Mg3ZrPt2 in Pmc21, neutral Mg vacancy (next to 6 Mg, 4 Pt and 2 Zr), 24-atom cell, from the pure elements by r2SCAN-L (remark: doubtful: it includes the strain energy of another functional's geometry) → ΔE$_f$ 1.4 eV
ordered Ge$_{0.5}$SiSn$_{0.5}$C in P1, neutral vacancy on the C sublattice (site 1 of 3), relative to the pure elements, supercell of 24 atoms by PET-OMat-S (machine-learned potential) → ΔE$_f$ -0.9 eV
NbMoN in P4/nmm, neutral vacancy on the Nb sublattice, relative to the pure elements, supercell of 24 atoms by LDA (remark: doubtful: it includes the strain energy of another functional's geometry) → ΔE$_f$ 3.7 eV
titanium monotelluride in I4$_1$md, neutral Te self-interstitial, supercell size: 36 atoms, chemical potential limit: Te-rich by rSCAN (remark: doubtful: it includes the strain energy of another functional's geometry) → ΔE$_f$ 5.4 eV